First-principles data

monoclinic ScBiAs₂Se₄Te₂ (Cm) was studied in r2SCAN+D3(BJ), where its enthalpy of formation equals -0.6 eV per atom.
HfCu (P4/nmm) was studied in MACE-MPA-0 (machine-learned potential), where its enthalpy of formation equals -0.2 eV per atom.
orthorhombic NbWRuC₃ (Amm2) was studied in MS-B86bl, where its enthalpy of formation equals 0.1 eV per atom.
hexagonal Ti₂VAlC₂ (P6₃mc) was studied in HSE06, where its enthalpy of formation equals -0.9 eV per atom.
Within HSE06, cubic CuIn₂ (Fm3̄m) (remark: doubtful: it includes the strain energy of another functional's geometry) is found to have an enthalpy of formation of -0.1 eV per atom.
cadmium silicon phosphide chalcopyrite was studied in LDA (remark: doubtful: it includes the strain energy of another functional's geometry), where its enthalpy of formation equals -0.2 eV per atom. In experiments on it, the formation enthalpy is -108.8 kJ/mol.
Within PET-OMat-S (machine-learned potential), tetragonal BeHgZn₂Te₄ (I4̄) is found to have an enthalpy of formation of -0.4 eV per atom.
Within r2SCAN+D3(BJ)-ATM, monoclinic NbSi₃C₄ (Cm) is found to have an enthalpy of formation of -0.1 eV per atom.
Within PBEsol, cubic VCu₃ (Pm3̄m) is found to have an enthalpy of formation of 0.3 eV per atom.
Within PBEsol, rhombohedral CaYIrRh₃ (R3m) is found to have an enthalpy of formation of -0.6 eV per atom.
Within PBEsol, SrAg2P (I-4m2) is found to have an enthalpy of formation of -0.4 eV per atom.
hexagonal Sr₃Ca₃As₄P₂ (P6̄2m) was studied in r2SCAN+rVV10, where its enthalpy of formation equals -1.3 eV per atom.
Within vdW-DF3-opt2, tetragonal HfTiCu (P4/nmm) is found to have an enthalpy of formation of -0.1 eV per atom.
cubic LiZrPdGa (F4̄3m) was studied in WC, where its enthalpy of formation equals -0.7 eV per atom.
Mg3BeS2Se2 (R3m) was studied in PBEsol, where its enthalpy of formation equals -1.1 eV per atom.
Within HSE06+D3(BJ), monoclinic VCdBr₄ (C2/m) is found to have an enthalpy of formation of -1.4 eV per atom.